Simulation summary

## Ge3Si5 (P3m1), neutral Ge vacancy (site 2 of 3), 32-atom cell, Si-rich
GGA-PBE results
remark: doubtful: it includes the strain energy of another functional's geometry
E_form: 3.28 eV

## O3-RhNaO2, neutral vacant O site (VO), 28-atom supercell, referenced to the pure elements
GGA-PBEsol results
E_form: 3.03 eV

## AuScGe (P63mc), neutral Au-on-Sc antisite (AuSc), 36-atom supercell, referenced to the pure elements
rev-vdW-DF2 results
remark: doubtful: it includes the strain energy of another functional's geometry
E_form: 2.99 eV

## CdHgS2 (R3m), neutral Cd vacancy, 28-atom cell, from the pure elements
DFT-LDA results
remark: doubtful: it includes the strain energy of another functional's geometry
E_form: 3.84 eV

## CaF2 (Fm-3m), neutral F vacancy, 24-atom cell, Ca-rich
SevenNet-0+D3(BJ) (machine-learned potential) results
E_form: 1.04 eV

## ZnMgO2 (R-3m), neutral vacant Zn site (VZn), 52-atom supercell, referenced to the pure elements
GGA-PBEsol results
E_form: 4.97 eV

## GaAl7P4As4 (Pmm2), neutral As-on-P antisite (AsP) (next to 4 Al), 32-atom supercell, referenced to the pure elements
rSCAN results
remark: doubtful: it includes the strain energy of another functional's geometry
E_form: 0.19 eV

## hafnium titanate (HfTiO4) (P-421m), neutral vacant Hf site (VHf), 24-atom supercell, referenced to the pure elements
PET-OMat-S (machine-learned potential) results
E_form: 15.95 eV

## Ga5InAs6 (P31m), neutral In-on-Ga antisite (InGa) (site 2 of 2), 36-atom supercell, referenced to the pure elements
PW91 results
remark: doubtful: it includes the strain energy of another functional's geometry
E_form: 0.69 eV

## TiHf2C2N (I4mm), neutral Hf vacancy (next to 5 C and 1 N), 30-atom cell, from the pure elements
MACE-MPA-0 (machine-learned potential) results
E_form: 6.65 eV

## HZO (HfZrO4) (Pc), neutral vacant O site (VO) (site 1 of 4), 24-atom supercell, referenced to the pure elements
GGA-PBEsol results
remark: doubtful: it includes the strain energy of another functional's geometry
E_form: 6.36 eV

## W7Mo (P-4m2), neutral Mo vacancy, 32-atom cell, Mo-rich
GGA-PBEsol results
E_form: 3.85 eV